formula; symmetry; theory; result
Tl3AcSc2Te6; C2/m; r2SCAN+rVV10; "NN Sc–Te separation 2.95 angstrom; NN Ac–Te separation 3.25 angstrom; NN Tl–Te separation 3.30 angstrom"
trigonal PbCoRuO6; P312; r2SCAN+U; "NN Co–O separation 1.89 angstrom; NN Ru–O separation 1.93 angstrom; NN Pb–O separation 2.21 angstrom"
rhombohedral Nb4MoSe10; R3m; r2SCAN+rVV10; "NN Mo–Se separation 2.56 angstrom; NN Nb–Se separation 2.60 angstrom"
cubic ScCoPdIn; F-43m; r2SCAN; "NN Co–In separation 2.78 angstrom; NN Sc–Co separation 2.78 angstrom; NN Sc–Pd separation 2.78 angstrom"
rhombohedral ordered BaTe0.5S0.5; R-3m; r2SCAN+rVV10; "NN Ba–S separation 3.25 angstrom; NN Ba–Te separation 3.46 angstrom"
Ti3N; P6322; r2SCAN; NN Ti–N separation 2.07 angstrom
monoclinic K2CoCl2F2; C2/m; r2SCAN+U; "NN Co–F separation 1.92 angstrom; NN K–F separation 2.54 angstrom; NN Co–Cl separation 2.58 angstrom"
tetragonal BaScMgSn2; I-4m2; r2SCAN; "NN Mg–Sn separation 2.94 angstrom; NN Sc–Sn separation 2.94 angstrom; NN Ba–Sn separation 3.76 angstrom"
tetragonal MgRu2Ge2; P4/mbm; r2SCAN; "NN Ru–Ge separation 2.53 angstrom; NN Mg–Ge separation 2.74 angstrom"
tetragonal Ni7AlAs2Te2; I4/mmm; r2SCAN; "NN Ni–As separation 2.30 angstrom; NN Ni–Al separation 2.50 angstrom; Ni–Ni nearest-neighbor distance 2.50 angstrom; NN Ni–Te separation 2.57 angstrom"
cubic Nb6BiSb; Pm-3; r2SCAN; "Nb–Nb nearest-neighbor distance 2.63 angstrom; NN Nb–Sb separation 2.97 angstrom; NN Nb–Bi separation 2.98 angstrom"
monoclinic Na2BaCuV2O8; C2/c; r2SCAN; "NN V–O separation 1.69 angstrom; NN Cu–O separation 1.94 angstrom; NN Na–O separation 2.32 angstrom; NN Ba–O separation 2.72 angstrom"
Fe3OF5; Pmn21; r2SCAN+U; "NN Fe–O separation 1.90 angstrom; NN Fe–F separation 1.97 angstrom"
monoclinic Ag2Au2Zn3; C2/m; r2SCAN; "NN Au–Zn separation 2.67 angstrom; NN Ag–Zn separation 2.75 angstrom"
cubic Cs2CuScCl6; Fm-3m; r2SCAN+rVV10; "NN Sc–Cl separation 2.50 angstrom; NN Cu–Cl separation 2.54 angstrom; NN Cs–Cl separation 3.57 angstrom"
monoclinic La6SiTe5; C2/m; r2SCAN+rVV10; "NN La–Si separation 3.02 angstrom; NN La–Te separation 3.22 angstrom"
orthorhombic LaY5Au6; Cmmm; r2SCAN; "NN Y–Au separation 3.05 angstrom; NN La–Au separation 3.20 angstrom"
EuNi12B6; R-3m; r2SCAN; "NN Ni–B separation 2.02 angstrom; NN Eu–Ni separation 3.09 angstrom"
Rb2InTiBr6; P21/c; r2SCAN+U+rVV10; "NN Ti–Br separation 2.59 angstrom; NN In–Br separation 3.13 angstrom; NN Rb–Br separation 3.39 angstrom"
orthorhombic Cu3CrTe2S2; Cmm2; r2SCAN; "NN Cr–S separation 2.21 angstrom; NN Cu–S separation 2.28 angstrom; NN Cr–Te separation 2.55 angstrom"
triclinic Li2PbCeCl8; P-1; r2SCAN+rVV10; "NN Li–Cl separation 2.32 angstrom; NN Ce–Cl separation 2.59 angstrom; NN Pb–Cl separation 2.82 angstrom"
triclinic C26H36Br2N4O6; P-1; r2SCAN+rVV10; NN C–Br separation 1.89 angstrom
Tl2PaPuSe4; P2/m; r2SCAN+rVV10; "NN Pa–Se separation 2.88 angstrom; NN Pu–Se separation 2.95 angstrom; NN Tl–Se separation 3.27 angstrom"
HfTiW; Imma; r2SCAN; "W–W nearest-neighbor distance 2.61 angstrom; NN Ti–W separation 2.68 angstrom; NN Hf–Ti separation 3.10 angstrom"
triclinic C14H10N2O; P-1; r2SCAN+rVV10; "NN H–N separation 1.04 angstrom; NN C–H separation 1.08 angstrom; NN C–O separation 1.25 angstrom; NN C–N separation 1.33 angstrom; C–C nearest-neighbor distance 1.36 angstrom"
tetragonal La5InSi2; I4/mcm; r2SCAN; "Si–Si nearest-neighbor distance 2.59 angstrom; NN La–Si separation 3.18 angstrom; NN La–In separation 3.41 angstrom"
monoclinic Nb2V4Ga3N3; C2/c; r2SCAN; "NN V–N separation 1.98 angstrom; NN Nb–N separation 2.18 angstrom; Ga–Ga nearest-neighbor distance 2.63 angstrom"
AlAsSe4; C2/c; r2SCAN+rVV10; "NN As–Se separation 2.33 angstrom; NN Al–Se separation 2.40 angstrom"
triclinic Er2Co(SO4)2(TeO3)2; P-1; r2SCAN+U; "NN S–O separation 1.47 angstrom; NN Te–O separation 1.88 angstrom; NN Co–O separation 2.06 angstrom; NN Er–O separation 2.22 angstrom"
orthorhombic Sr2MgUS5; Cmc2_1; r2SCAN; "NN Mg–S separation 2.38 angstrom; NN U–S separation 2.68 angstrom; NN Sr–S separation 2.96 angstrom"
monoclinic RbK3Ag2As2; Pm; r2SCAN+rVV10; "NN Ag–As separation 2.54 angstrom; NN K–As separation 3.38 angstrom; K–K nearest-neighbor distance 3.43 angstrom; NN Rb–K separation 3.44 angstrom"
CuAgZn6; P4/mmm; r2SCAN; "NN Cu–Zn separation 2.54 angstrom; Zn–Zn nearest-neighbor distance 2.63 angstrom; NN Ag–Zn separation 2.72 angstrom"